DFT results

| Compound | Symmetry | Case | Method | Result |
|---|---|---|---|---|
| Ta2V4FeIr | Pm | +1% uniaxial strain along [010] | DFT (r2SCAN) | longest distance from Ir to its first shell of neighbours 2.770 Å; mean transverse strain -0.222 % |
| WMoIrCu | Pmm2 | - | DFT (r2SCAN) | longest distance from Ir to its first shell of neighbours 2.839 Å |
| orthorhombic Al₂CuIr₂MnZr₂ | Fmm2, #42 | +0.75% biaxial strain in the (100) plane | DFT (r2SCAN) | longest distance from Ir to its first shell of neighbours 3.208 Å; strain normal to the (100) plane -0.622 % |
| RuIr3O8 | Immm | -2% biaxial strain in the (100) plane | DFT (r2SCAN) | longest distance from Ir to its first shell of neighbours 1.996 Å; strain normal to the (100) plane 1.287 % |